formula	system	method	remark	out-of-plane distance between metal-ion layers 1 and 2, numbered from each free surface and averaged over the two [Å]	out-of-plane distance between metal-ion layers 2 and 3, numbered from each free surface and averaged over the two [Å]	out-of-plane distance between metal-ion layers 3 and 4, numbered from each free surface and averaged over the two [Å]	out-of-plane distance between metal-ion layers 4 and 5, numbered from each free surface and averaged over the two [Å]
slab model of the monoclinic Hf0.5Zr0.5O2 (-101) surface (P21/c, free-standing, 8 cation layers)	Hf and Zr in alternate planes, with 1 × (O replaced by 2 F) on each face per 35 Å² cell	r2SCAN+rVV10	not checked against measurements	1.852	2.050	1.988	1.975